DFT results

We ran r2SCAN+rVV10 on orthorhombic NaLiSnBr₄ [Imma] and found that its electron occupation of the 5s subshell per tin atom is 2.0, its occupied Sn 5s band center relative to the valence band maximum is -4.99 eV, its electron occupation of the 5p subshell per tin atom is 1.4, its electron occupation of the 4p subshell per bromine atom is 5.5 and its occupied Br 4p band center relative to the valence band maximum is -2.34 eV.
We ran r2SCAN on orthorhombic LaNiCuIn₅ [Imm2] and found that its electron occupation of the 5d subshell per lanthanum atom is 2.1, its La 5d-band center vs. EF (occupied states) is -2.20 eV, its electron occupation of the 4f subshell per lanthanum atom is 0.2, its La 4f-band center vs. EF (occupied states) is -1.28 eV, its electron occupation of the 3d subshell per nickel atom is 8.9 and its Ni 3d-band center vs. EF (occupied states) is -1.82 eV.
When orthorhombic NaCd₂CrF₈ [Cmmm] is calculated with r2SCAN+U, the electron occupation of the 4d subshell per cadmium atom is 9.9, the occupied Cd 4d band center relative to the valence band maximum is -6.01 eV, the electron occupation of the 3d subshell per chromium atom is 3.8, the occupied Cr 3d band center relative to the valence band maximum is -1.86 eV, the electron occupation of the 2p subshell per fluorine atom is 5.7 and the occupied F 2p band center relative to the valence band maximum is -3.18 eV.
We ran r2SCAN on FeRh2Pt8 [C2/m] and found that its electron occupation of the 3d subshell per iron atom is 6.4, its Fe 3d-band center vs. EF (occupied states) is -3.99 eV, its electron occupation of the 4d subshell per rhodium atom is 8.2, its Rh 4d-band center vs. EF (occupied states) is -2.68 eV, its electron occupation of the 5d subshell per platinum atom is 8.9 and its Pt 5d-band center vs. EF (occupied states) is -3.59 eV.
We ran r2SCAN+rVV10 on orthorhombic TaTe₅ [Cmcm] and found that its electron occupation of the 5d subshell per tantalum atom is 4.1, its Ta 5d-band center vs. EF (occupied states) is -3.30 eV, its electron occupation of the 5s subshell per tellurium atom is 1.9, its Te 5s-band center vs. EF (occupied states) is -11.85 eV, its electron occupation of the 5p subshell per tellurium atom is 4.1 and its Te 5p-band center vs. EF (occupied states) is -3.63 eV.
We ran r2SCAN+rVV10 on La4GaSeS2 [P2/m] and found that its electron occupation of the 5d subshell per lanthanum atom is 2.0, its La 5d-band center vs. EF (occupied states) is -2.75 eV, its electron occupation of the 4f subshell per lanthanum atom is 0.2, its La 4f-band center vs. EF (occupied states) is -2.26 eV, its electron occupation of the 4s subshell per gallium atom is 1.2 and its Ga 4s-band center vs. EF (occupied states) is -5.54 eV.
We ran r2SCAN on LaNi2Ga5 [Immm] and found that its electron occupation of the 4s subshell per gallium atom is 1.1, its Ga 4s-band center vs. EF (occupied states) is -6.75 eV, its electron occupation of the 4p subshell per gallium atom is 2.1 and its Ga 4p-band center vs. EF (occupied states) is -3.77 eV.
When Tl3Hg2ZnF9 [P-3m1] is calculated with r2SCAN, the electron occupation of the 6s subshell per thallium atom is 1.9, the occupied Tl 6s band center relative to the valence band maximum is -2.59 eV, the electron occupation of the 6p subshell per thallium atom is 0.4, the occupied Tl 6p band center relative to the valence band maximum is -3.25 eV, the electron occupation of the 5d subshell per mercury atom is 9.9 and the occupied Hg 5d band center relative to the valence band maximum is -4.37 eV.
When Ti2Pt2In [P42/mnm] is calculated with r2SCAN, the electron occupation of the 5p subshell per indium atom is 2.5 and the In 5p-band center vs. EF (occupied states) is -3.30 eV.
When tetragonal Sr₂PdPt₃Ga₄ [P4̄m2] is calculated with r2SCAN, the electron occupation of the 4d subshell per palladium atom is 9.4, the Pd 4d-band center vs. EF (occupied states) is -3.36 eV, the electron occupation of the 5d subshell per platinum atom is 9.1, the Pt 5d-band center vs. EF (occupied states) is -3.54 eV, the electron occupation of the 4s subshell per gallium atom is 1.3 and the Ga 4s-band center vs. EF (occupied states) is -6.66 eV.
When monoclinic Ca₂PtSn₃ [Cm] is calculated with r2SCAN, the electron occupation of the 5d subshell per platinum atom is 9.2, the Pt 5d-band center vs. EF (occupied states) is -3.49 eV, the electron occupation of the 5s subshell per tin atom is 1.6, the Sn 5s-band center vs. EF (occupied states) is -7.70 eV, the electron occupation of the 5p subshell per tin atom is 3.1 and the Sn 5p-band center vs. EF (occupied states) is -3.10 eV.
We ran r2SCAN on Ti2RuGa3 [P63/mmc] and found that its electron occupation of the 4p subshell per gallium atom is 2.4 and its Ga 4p-band center vs. EF (occupied states) is -3.99 eV.
When tetragonal CrFe₇ [I4/mmm] is calculated with r2SCAN, the electron occupation of the 3d subshell per chromium atom is 5.0, the Cr 3d-band center vs. EF (occupied states) is -3.32 eV, the electron occupation of the 3d subshell per iron atom is 6.8 and the Fe 3d-band center vs. EF (occupied states) is -2.69 eV.
When monoclinic K₂TlPaS₄ [P2/m] is calculated with r2SCAN+rVV10, the electron occupation of the 5f subshell per protactinium atom is 1.7, the occupied Pa 5f band center relative to the valence band maximum is -1.61 eV, the electron occupation of the 3p subshell per sulfur atom is 4.6 and the occupied S 3p band center relative to the valence band maximum is -2.17 eV.
When tetragonal ZrCu₂Al₅ [I4/mmm] is calculated with r2SCAN, the electron occupation of the 4d subshell per zirconium atom is 3.6, the Zr 4d-band center vs. EF (occupied states) is -2.71 eV, the electron occupation of the 3d subshell per copper atom is 9.7, the Cu 3d-band center vs. EF (occupied states) is -4.63 eV, the electron occupation of the 3p subshell per aluminum atom is 2.3 and the Al 3p-band center vs. EF (occupied states) is -4.42 eV.
We ran r2SCAN+rVV10 on Rb3LaAc2Te6 [C2/m] and found that its electron occupation of the 5f subshell per actinium atom is 0.4, its occupied Ac 5f band center relative to the valence band maximum is -1.82 eV, its electron occupation of the 5s subshell per tellurium atom is 1.7, its occupied Te 5s band center relative to the valence band maximum is -9.41 eV, its electron occupation of the 5p subshell per tellurium atom is 4.8 and its occupied Te 5p band center relative to the valence band maximum is -1.06 eV.